DFT results

AuAg [Fd-3m]
functional: rSCAN
remark: doubtful
near-Fermi-level density of states (DOS, window half-width ≈ 0.2 eV): 0.284 states/eV per atom

Cu2Zn3 [R-3m]
functional: MS-B86bl
near-Fermi-level density of states (DOS, window half-width ≈ 0.2 eV): 0.205 states/eV per atom

Pd3Zn [Pm-3m], under biaxial strain of +1.5% in the (001) plane
functional: r²SCAN-L
near-Fermi-level density of states (DOS, window half-width ≈ 0.2 eV): 1.057 states/eV per atom
Fermi velocity averaged over the Fermi surface: 3.435 10⁵ m/s
strain-induced change in total energy: 0.717 meV/atom
average in-plane stress (tensile positive): 0.763 GPa

HfW3C2As2 [P3m1]
functional: vdW-DF3-opt1
near-Fermi-level density of states (DOS, window half-width ≈ 0.2 eV): 0.478 states/eV per atom

CaZnGe [P4/nmm], at the lattice parameters of CaZnSn
functional: SCAN+rVV10
near-Fermi-level density of states (DOS, window half-width ≈ 0.2 eV): 0.194 states/eV per atom

Cu2HgGeSe2Te2 [Fmm2], +0.8% biaxial strain in the (010) plane
functional: vdW-DF3-opt2
near-Fermi-level density of states (DOS, window half-width ≈ 0.2 eV): 0.119 states/eV per atom

TiRu5 [P-62m]
functional: MS0
near-Fermi-level density of states (DOS, window half-width ≈ 0.2 eV): 1.187 states/eV per atom

W2IrNi [Pmmm]
functional: WC
near-Fermi-level density of states (DOS, window half-width ≈ 0.2 eV): 0.712 states/eV per atom
Fermi velocity averaged over the Fermi surface: 3.688 10⁵ m/s

B19 WIr [Pmma], under biaxial strain of +1.5% in the (100) plane
functional: optB88-vdW
near-Fermi-level density of states (DOS, window half-width ≈ 0.2 eV): 0.685 states/eV per atom
Fermi velocity averaged over the Fermi surface: 5.343 10⁵ m/s
strain-induced change in total energy: 12.82 meV/atom
average in-plane stress (tensile positive): 8.727 GPa

Nb6AlBi [Pm-3]
functional: r²SCAN
near-Fermi-level density of states (DOS, window half-width ≈ 0.2 eV): 1.244 states/eV per atom

Al5Ge3 [P1], at the lattice parameters of Si5Ge3
functional: HISS+SOC
near-Fermi-level density of states (DOS, window half-width ≈ 0.2 eV): 0.370 states/eV per atom

RbVTe3 [C2221]
functional: r²SCAN
near-Fermi-level density of states (DOS, window half-width ≈ 0.2 eV): 0.237 states/eV per atom
Hill-averaged shear modulus G_H: 8.93 GPa
Young's modulus E in the Hill approximation: 23.14 GPa
ν_VRH: 0.295
polycrystalline longitudinal sound velocity: 2.428 km/s
S-wave velocity of the polycrystalline material: 1.309 km/s

A15 Nb3Sb
functional: r²SCAN+SOC
near-Fermi-level density of states (DOS, window half-width ≈ 0.2 eV): 0.538 states/eV per atom

MgHfPt2 [Fm-3m]
functional: SCAN+rVV10
near-Fermi-level density of states (DOS, window half-width ≈ 0.2 eV): 0.419 states/eV per atom
Fermi velocity averaged over the Fermi surface: 8.820 10⁵ m/s

Sc3Pd2Mg [P4/mmm], at the lattice parameters of Sc3Pd2Zn
functional: LDA
remark: doubtful: the average over energy may be far from the value at the Fermi level itself, and can even change the other way
near-Fermi-level density of states (DOS, window half-width ≈ 0.2 eV): 0.730 states/eV per atom

NbPd [P4/nmm]
functional: r²SCAN+SOC
near-Fermi-level density of states (DOS, window half-width ≈ 0.2 eV): 0.745 states/eV per atom
Fermi velocity averaged over the Fermi surface: 3.774 10⁵ m/s

Sr2BiBr2 [I4/mmm]
functional: GAM
remark: doubtful
near-Fermi-level density of states (DOS, window half-width ≈ 0.2 eV): 0.702 states/eV per atom

Fe5Ni [P4/mmm], -1.5% axial strain in the [001] direction
functional: HISS
remark: not the ground state
near-Fermi-level density of states (DOS, window half-width ≈ 0.2 eV): 0.345 states/eV per atom
spin polarization near E_F: -35.82 %
largest single-site spin moment (m_max): 3.228 μB
strain-induced change in total energy: 1.489 meV/atom
uniaxial tensile stress (negative in compression): -2.671 GPa

Au3Cu [P4/mmm]
functional: r²SCAN
near-Fermi-level density of states (DOS, window half-width ≈ 0.2 eV): 0.258 states/eV per atom

Ba2CoGa [R3m], at the lattice parameters of Ba2PtGa
functional: r²SCAN+rVV10
near-Fermi-level density of states (DOS, window half-width ≈ 0.2 eV): 1.148 states/eV per atom

NbV2Si [Ama2]
functional: GGA-PBEsol
near-Fermi-level density of states (DOS, window half-width ≈ 0.2 eV): 1.359 states/eV per atom
Hill-averaged shear modulus G_H: 67.92 GPa
Young's modulus E in the Hill approximation: 183.1 GPa
ν_VRH: 0.348
polycrystalline longitudinal sound velocity: 6.595 km/s
S-wave velocity of the polycrystalline material: 3.188 km/s

VPtS3Te [P3m1], at the lattice parameters of SnPtS3Te
functional: PBEsol+SOC
near-Fermi-level density of states (DOS, window half-width ≈ 0.2 eV): 0.453 states/eV per atom
largest single-site spin moment (m_max): 1.389 μB
largest single-atom μ_orb (magnitude): 0.022 μB

GaAl2N2Sb [I-4m2]
functional: LDA
near-Fermi-level density of states (DOS, window half-width ≈ 0.2 eV): 0.456 states/eV per atom

Sr2BeAs2 [Cmc21]
functional: rMS-RPBEl
near-Fermi-level density of states (DOS, window half-width ≈ 0.2 eV): 0.053 states/eV per atom

La2PtNiZn4 [Amm2]
functional: HSE12
near-Fermi-level density of states (DOS, window half-width ≈ 0.2 eV): 0.323 states/eV per atom

Sr2CoAuO [P4/mmm]
functional: r²SCAN+SOC
near-Fermi-level density of states (DOS, window half-width ≈ 0.2 eV): 0.512 states/eV per atom
largest single-site spin moment (m_max): 1.418 μB
largest single-atom μ_orb (magnitude): 0.089 μB

Zr2CSb [P63/mmc]
functional: LAK
near-Fermi-level density of states (DOS, window half-width ≈ 0.2 eV): 0.495 states/eV per atom

W3Cu2 [I4/mmm]
functional: rVV10
near-Fermi-level density of states (DOS, window half-width ≈ 0.2 eV): 0.760 states/eV per atom

Y2PdAg [P4/mmm], under biaxial strain of +2% in the (110) plane
functional: optPBE-vdW
near-Fermi-level density of states (DOS, window half-width ≈ 0.2 eV): 0.797 states/eV per atom
average in-plane stress (tensile positive): 2.050 GPa

TiIr [Cmcm], on the lattice of VIr
functional: HSE06
near-Fermi-level density of states (DOS, window half-width ≈ 0.2 eV): 0.404 states/eV per atom

HfCu4Al3 [P4/mmm]
functional: HISS
near-Fermi-level density of states (DOS, window half-width ≈ 0.2 eV): 0.230 states/eV per atom

LaPd2In [R-3m]
functional: r²SCAN
near-Fermi-level density of states (DOS, window half-width ≈ 0.2 eV): 0.513 states/eV per atom
Fermi velocity averaged over the Fermi surface: 5.888 10⁵ m/s